First-principles data

NaCuMnSe2 (Cm, no. 8), neutral vacant Mn site (VMn), relative to the pure elements, supercell of 30 atoms | r²SCAN (remark: doubtful: it includes the strain energy of another functional's geometry) | formation energy E_f: 1.65 eV
Be2Zn3Se5 (R3m, no. 160), neutral vacant Se site (VSe) (site 3 of 5), relative to the pure elements, supercell of 40 atoms | GGA-PBEsol | formation energy E_f: 3.44 eV
MgSc2Hf (P4/mmm), neutral Hf-on-Mg antisite, 48-atom cell, from the pure elements | HSE (remark: doubtful: it includes the strain energy of another functional's geometry) | formation energy E_f: 1.53 eV
CaCoTeO6 (P312), neutral Li interstitial, 27-atom cell, from the pure elements | GGA-PBEsol | formation energy E_f: -3.53 eV
Nb2RuPd5 (Pbam, no. 55), neutral O interstitial defect (O_i), relative to the pure elements, supercell of 32 atoms | r²SCAN | formation energy E_f: -0.85 eV
Sc5Ir3 (P-1, no. 2), neutral H interstitial defect (H_i), supercell size: 32 atoms, chemical potential limit: Sc-rich | TM (remark: doubtful: it includes the strain energy of another functional's geometry) | formation energy E_f: -0.47 eV
RuIr3O8 (R-3, no. 148), neutral vacant Ir site (VIr), relative to the pure elements, supercell of 24 atoms | HSE (remark: doubtful: it includes the strain energy of another functional's geometry) | formation energy E_f: 4.39 eV
ordered Sn0.25Si0.25Ge0.5 (Amm2, no. 38), neutral vacant Sn site (VSn) (next to 4 Ge), relative to the pure elements, supercell of 32 atoms | PET-MAD-S 1.6 (machine-learned potential) (remark: doubtful: the cell, or its vacuum, may be too small for this result) | formation energy E_f: 2.62 eV
Pt5NiGe4 (Amm2, no. 38), neutral vacant Pt site (VPt) (site 1 of 3), relative to the pure elements, supercell of 30 atoms | HSE (remark: doubtful: it includes the strain energy of another functional's geometry) | formation energy E_f: 1.24 eV
MnNi6Zn (P4/mmm, no. 123), neutral vacant Ni site (VNi) (site 1 of 2), relative to the pure elements, supercell of 32 atoms | MACE-MPA-0 (machine-learned potential) | formation energy E_f: 1.47 eV
Ru5CoAl6 (P4/mmm, no. 123), neutral vacant Ru site (VRu) (site 3 of 3), relative to the pure elements, supercell of 24 atoms | PET-OMat-S (machine-learned potential) | formation energy E_f: 1.20 eV
Ta2NbSbO10 (Cm, no. 8), neutral vacant O site (VO) (site 1 of 8), relative to the pure elements, supercell of 28 atoms | GGA-PBEsol | formation energy E_f: 2.06 eV
W5Mo3 (P4/mmm), neutral W vacancy (site 2 of 3), 32-atom cell, Mo-rich | optB88-vdW (remark: doubtful: it includes the strain energy of another functional's geometry) | formation energy E_f: 2.96 eV
ordered Sc3.5Ga1.5N (Cmmm, no. 65), neutral Ga interstitial (Ga_i), relative to the pure elements, supercell of 24 atoms | HSE (remark: doubtful: it includes the strain energy of another functional's geometry) | formation energy E_f: 1.41 eV
Li2AgBiCl6 (R3, no. 146), neutral vacant Cl site (VCl) (site 1 of 2), relative to the pure elements, supercell of 30 atoms | HSE | formation energy E_f: 2.56 eV
In2Ga3AlSb6 (Pm, no. 6), neutral Sb interstitial (Sb_i), relative to the pure elements, supercell of 24 atoms | SCAN+rVV10 (remark: doubtful: it includes the strain energy of another functional's geometry) | formation energy E_f: 2.74 eV
Nb2Pd9Bi (P4/mmm, no. 123), neutral Pd on the Nb site (PdNb), relative to the pure elements, supercell of 24 atoms | GGA-PBEsol | formation energy E_f: 0.58 eV
In2GaP3 (Pmn2_1, no. 31), neutral P interstitial (P_i), relative to the pure elements, supercell of 24 atoms | GGA-PBEsol | formation energy E_f: 2.76 eV
SrLaY2Co (P4/mmm, no. 123), neutral Y on the Sr site (YSr), relative to the pure elements, supercell of 30 atoms | r2SCAN+rVV10+SOC (remark: doubtful: it includes the strain energy of another functional's geometry) | formation energy E_f: 0.09 eV
CaCu4In (F-43m), neutral Ca-on-In antisite, 24-atom cell, from the pure elements | HSE (remark: doubtful: it includes the strain energy of another functional's geometry) | formation energy E_f: 1.27 eV
TaNi6Ga (P4/mmm, no. 123), neutral Ni on the Ga site (NiGa), relative to the pure elements, supercell of 32 atoms | r²SCAN | formation energy E_f: 1.71 eV
Sr3Mg4Au4 (Immm, no. 71), neutral Mg on the Au site (MgAu) (8-fold site), relative to the pure elements, supercell of 33 atoms | PET-OMat-S (machine-learned potential) | formation energy E_f: 1.83 eV
Sc2AuAl3 (R-3m), neutral C interstitial, 24-atom cell, from the pure elements | HSE (remark: doubtful: it includes the strain energy of another functional's geometry) | formation energy E_f: 1.29 eV
MgZnO2 (P-421m), neutral Mg-on-Zn antisite (site 1 of 2), 32-atom cell, from the pure elements | PBEsol+D3(BJ) (remark: doubtful: it includes the strain energy of another functional's geometry) | formation energy E_f: -2.43 eV
Ca2Pt3CuGa4 (P-4m2), neutral Ga-on-Pt antisite (4-fold site), 30-atom cell, from the pure elements | r2SCAN+D3(BJ) | formation energy E_f: 0.99 eV
YScAsSe (R3m, no. 160), neutral vacant Se site (VSe), relative to the pure elements, supercell of 52 atoms | r²SCAN | formation energy E_f: 4.80 eV
Cu7Zn (Fm-3m, no. 225), neutral vacant Zn site (VZn), supercell size: 32 atoms, chemical potential limit: Cu-rich | MS-PBEl (remark: doubtful: it includes the strain energy of another functional's geometry) | formation energy E_f: 1.16 eV
RhPt2Zn (I4/mmm, no. 139), neutral vacant Pt site (VPt), relative to the pure elements, supercell of 32 atoms | GGA-PBEsol | formation energy E_f: 1.55 eV
ordered Sn0.2Si0.8C (Cm, no. 8), neutral vacant C site (VC) (site 3 of 5), relative to the pure elements, supercell of 30 atoms | LAK (remark: doubtful: it includes the strain energy of another functional's geometry) | formation energy E_f: 2.20 eV
TiPtSi (Pnma, no. 62), neutral Si on the Pt site (SiPt), relative to the pure elements, supercell of 24 atoms | SevenNet-l3i5 (machine-learned potential) | formation energy E_f: 1.94 eV
ordered Ti2Sn0.5Si0.5N (P-6m2, no. 187), neutral Sn on the Ti site (SnTi) (site 2 of 2), relative to the pure elements, supercell of 32 atoms | optPBE-vdW (remark: doubtful: it includes the strain energy of another functional's geometry) | formation energy E_f: 5.58 eV
ordered Mg0.25Cd0.75Se0.25Te0.75 (Pmm2, no. 25), neutral vacant Te site (VTe) (site 1 of 3), relative to the pure elements, supercell of 32 atoms | PET-OMat-S (machine-learned potential) | formation energy E_f: 2.43 eV